{"compound": "ordered Na0.4Li0.6FeO2", "space_group": "#2", "method": "r²SCAN+U", "remark": "the magnetic order is undecided", "largest atomic moment [μB]": 4.01, "magnetisation [T]": 1.34, "lead of parallel spins over the best other order [meV per magnetic atom]": -14}
{"compound": "Na2BeO2 (sodium beryllate)", "space_group": "#72", "method": "HSE06", "computed least direct gap [eV]": 5.71}